DFT results

Ni2Si3V in No. 115, neutral silicon-on-vanadium antisite, cell size N_atoms = 24
functional: PBEsol+DMFT
maximum long-time d-shell magnetic moment in the paramagnetic phase: 0.822 Bohr magnetons
highest instantaneous on-site magnetic moment of the d electrons: 2.057 Bohr magnetons

Co2N2Sr in No. 140
functional: PBEsol+DMFT
maximum long-time d-shell magnetic moment in the paramagnetic phase: 0.057 Bohr magnetons
highest instantaneous on-site magnetic moment of the d electrons: 1.505 Bohr magnetons
quasiparticle mass enhancement factor m*/mb: 1.349